r²SCAN+D4 run on Mg2Cd3Te5 in No. 119, uniaxial [100] strain of +2.4% finished: volume = 34.5 Å3/atom
SevenNet-0 (machine-learned potential) run on Mg3CdO4 in No. 129 finished: volume = 10.9 Å3/atom